- PbGaF5 (C2/c, no. 15): LDA effective mass of electrons 0.56 mₑ
- cubic perovskite SrSiO3, La_Sr, 1 in 8: r2SCAN lattice constant a 3.694 angstrom, average distance from the impurity site to the 12 nearest atoms 2.594 angstrom, relative variation of the volume per atom 2.970 %
- ZrNbCGe (P-3m1, no. 164), Ge_Nb^×, 32-atom cell: HSE03 density of electronic states g(E) within roughly 0.4 eV on either side of the Fermi level 0.337 states/eV per atom
- (100)-oriented Rb2AgBiCl6 surface (I4/m, no. 87), 14.6 Å film: r2SCAN surface energy σ 0.2 J/m2
- (100)-oriented Rb4GaI5 surface (I4, no. 79), 22.5 Å film: PBEsol electron affinity (EA) 1.9 eV
- (101)-oriented IrIn2 surface (I4/mcm, no. 140), 6.4 Å film: HSE03+SOC density of electronic states g(E) within roughly 0.2 eV on either side of the Fermi level 0.425 states/eV per atom
- ScNiSi3 (Cmmm, no. 65), Sc_i^×, 50-atom cell: r²SCAN+rVV10 density of electronic states g(E) within roughly 0.4 eV on either side of the Fermi level 0.221 states/eV per atom
- Co2In2SnBi (Cm, no. 8): PET-OMat-S (machine-learned potential) volume per atom 21 Å^3/atom
- SrCuNiP2 (I-4m2, no. 119): SevenNet-l3i5 (machine-learned potential) bulk modulus B 72 GPa
- (100)-oriented AuAsO3 surface (C2/m, no. 12), 9.7 Å film: HLE17 ionization energy 7.6 eV
- Nb5Ir7 (Pmm2, no. 25): r2SCAN lattice constant a 2.828 angstrom, lattice parameter b 13.69 angstrom, lattice parameter c 4.827 angstrom
- CaGa4O7 (C2/c, no. 15): vdW-DF2 theoretical widest DOS gap near the Fermi level EF 2.612 eV, theoretical highest occupied to lowest unoccupied eigenvalue gap 2.612 eV
- SrCaNI (R3m, no. 160): r2SCAN lattice constant a 3.907 angstrom, lattice parameter c 22.55 angstrom
- CaGe2O5 (P-1), Re substituting for Ca, 1 in 4: PBEsol (remark: doubtful: the moment doesn't fit the electron count, so bands are partly filled on this k-mesh) theoretical widest DOS gap near the Fermi level EF 1.476 eV, theoretical highest occupied to lowest unoccupied eigenvalue gap 0.000 eV
- CsRbMgCdSb2 (Pmm2, no. 25): HSE06 volume per atom 36 Å^3/atom
- Ag3Al4 (R3, no. 146), Al_i^×, 28-atom cell, Al-rich: mBEEF (remark: doubtful: it includes the strain energy of another functional's geometry) defect formation energy 1.9 eV